Calculated properties

## Ba3Ta6Si4O26 (P-62m)
DFT (r2SCAN) results
magnetic moment: 0.00 μB per atom

## ZnTiMoO6 (R3)
hybrid DFT (HSE06) results
magnetic moment: 0.00 μB per atom

## TlPbAl3SiO8 (Pc)
DFT (r2SCAN) results
magnetic moment: 0.00 μB per atom

## Mg3TaO2N2 (P4/mmm)
DFT (r2SCAN) results
magnetic moment: 0.00 μB per atom